First-principles data

Within HSE06+D3(BJ), trigonal YInI in P$\bar{3}$m1 is found to have a calculated VBM–CBM gap of 0.00 eV.
Within evGW0@r2SCAN, tetragonal BiOBr in P4/nmm (-4.5% biaxial strain in the (001) plane, other dimensions held) is found to have a calculated VBM–CBM gap of 3.79 eV. Measurements on unstrained BiOBr (matlockite, P4/nmm) find a band gap of 2.7 eV (approximate value).